We ran HSE06 on C40 vanadium disilicide (remark: without LO-TO splitting) and found that its top zone-centre optical mode is 449 cm-1.

We ran PET-MAD-S 1.6 (machine-learned potential) on orthorhombic MgSr2Sb2 (Cmc2_1, no. 36) and found that its lowest Γ-point phonon frequency excluding acoustic modes (imaginary reported as negative) is 60.89 cm-1.

We ran HSE06 on hexagonal SnMg4C2Sb (P-6m2, no. 187) and found that its calculated Eg is 0.00 eV.

We ran r²SCAN on NaIn2GaI4 (P2/m) (+1.5% uniaxial strain along [001], other dimensions held) and found that its strain-induced change in total energy is 0.713 meV atom⁻¹ and its uniaxial stress (tension positive) is 0.388 GPa.

When Cu2InBSe4 (I-4) is calculated with WC, the cell volume per atom is 20.2 Å³/atom.

When Hf2TiPt9 (P-3m1) is calculated with vdW-DF-C09 (remark: doubtful: it includes the strain energy of another functional's geometry), the E_form is -1.03 eV/atom.

We ran vdW-DF3-opt1 on YFI2 (P63/mmc) and found that its elastic stiffness constant C13 is 8.98 GPa, its elastic stiffness constant C33 is 30.17 GPa, its elastic stiffness constant C44 is 7.44 GPa and its polycrystalline Poisson's ratio ν (Hill average) is 0.279.

When tetragonal PdPtRhNb (I-4m2, no. 119) (at the lattice parameters of NbRhPtCu) is calculated with HSE06, the DOS near EF (about ±0.2 eV) is 0.437 states/eV per atom and the average Fermi velocity is 5.051 10⁵ m/s.